Within HSE06-D3(BJ)//r2SCAN+rVV10, the reaction GeH4(g) + Cl* → H* + GeH3Cl(g) (exchange with a surface group; the two bonds swap partners) at a surface Si atom on Cl-terminated Si(001)-(2×1) under +3.0% in-plane strain (2.51 nm² surface cell) (remark: not checked against measurements) is found to have an adsorption energy before reaction (negative if bound) of -0.16 eV, an energy of the separated products relative to the separated reactants of 0.29 eV, an energy change from separated reactants to products still adsorbed on the surface of 0.03 eV and a ΔE<sub>des</sub> of the gaseous product of 0.26 eV.

Within rev-vdW-DF2//r2SCAN+rVV10, the reaction O-SiCl3* + NH3 → O-SiCl2(NH2)* + HCl (co-reactant's ligand exchange; following O-H* + SiCl4 → O-SiCl3* + HCl; the grafted Si is bonded to one O of the surface) on hydroxylated (101) surface of α-cristobalite SiO<sub>2</sub>, 4.9 OH nm⁻², all single silanols (1.63 nm² surface cell) (remark: not checked against measurements; that state lies past the path's highest saddle) is found to have an adsorption energy before reaction (negative if bound) of -0.65 eV.